DFT results

According to r2SCAN, SrRh2GaGe (P4/nmm) has a colour CIELAB (L*) of 79, a colour CIELAB (a*) of 2, a colour CIELAB (b*) of 3 and a colour CIELAB (C*) of 4.